Computed values

Calculations on the reaction SiH2CH3* + H* → SiH2* + CH4(g) (elimination from an adsorbed fragment; the group's CH3 leaves with the other site's H) at two bonded surface atoms (Ge-SiH2CH3 and Ge-H) on otherwise H-covered Si(110) (1.25 nm² cell) with rev-vdW-DF2//r²SCAN+rVV10 (remark: not checked against measurements) yield a reaction energy (to the separated products, at the best site found) of 1.24 eV.
Calculations on CH3NH2(ads) → CH2NH2(ads) + H(ads) on TiN(100) with mixed N/Ti termination with rev-vdW-DF2 (remark: not checked against measurements) yield a ΔE_rxn (species adsorbed separately) of 1.09 eV.
With optB88-vdW//rev-vdW-DF2, we obtain for the reaction CH2NH* → CH2N* + H* on Al/Rh-terminated RhAl(110) (remark: not checked against measurements) a ΔE_rxn (species adsorbed separately) of -0.32 eV.
With rev-vdW-DF2, we obtain for the formation of CH3C(O)CC(CH3)O* and H* from acac* on the Ir(211) slab (acac: acetylacetonate) (remark: not checked against measurements) a ΔE_rxn (species adsorbed separately) of -0.38 eV.
Calculations on the etch step *RhF3 + *F → RhF4(g) (the Rh is an adatom, and takes F from the terrace) on Rh(111) with a terrace F coverage of 9.1 nm⁻² (0.99 nm² slab cell) with RPBE//r²SCAN+rVV10 (remark: not checked against measurements; its electronic state is in doubt; r2SCAN+rVV10's magnetism here may be an artefact; the open-shell product is less sure) yield a reaction energy to the separated products of 0.03 eV, an energy change on desorption of the gaseous product of 0.52 eV and a ΔE_des of the volatile product from its most stable adsorbed configuration located of 0.46 eV.
With rev-vdW-DF2, we obtain for the dissociation of adsorbed SiHCl3 into adsorbed SiHCl2 and Cl on Ni/Si-terminated NiSi(111) at a preadsorbed Si coverage of 2.6 nm⁻² (slab cell with a surface area of 1.16 nm²) (remark: not checked against measurements) a ΔE_rxn (species adsorbed separately) of -0.75 eV.
Calculations on the reaction C5H13O2Si* + H2O → C5H14O2Si + OH* at a full inhibitor layer of trimethoxy(propyl)silane (bound by Si(nPr)(OMe)3 → SiC5H13O2* + CH2O* + ½ H2; 2.0 per nm²) on bare Mo(110) (1.54 nm² cell) with RPBE//r²SCAN+rVV10 (remark: r2SCAN+rVV10 missed its lab check on layers' densities and losses; other bonds change too) yield a ΔE_rxn (separated reactants → adsorbed products) of 0.18 eV, an energy of the separated products relative to the separated reactants of -1.09 eV and a gaseous product desorption energy of -1.26 eV.
Calculations on the reaction O-H* + Hf(OtBu)4 → O-Hf(OtBu)3* + tBuOH (Hf(OtBu)4 = tetrakis(tert-butoxo)hafnium) at a full inhibitor layer of acetic acid (bound by AcOH + OH* → C2H3O2* + H2O; 3.4 per nm²), less one molecule per cell, on a-SiO2 with a surface OH coverage of 4.1 per nm² (in-plane cell area 1.45 nm²) with r²SCAN+rVV10 (remark: not checked against measurements; one patch of a glass that a learned potential made; the separated products may be too high; the slab has a lower form) yield an energy of the separated products relative to the separated reactants of -0.89 eV.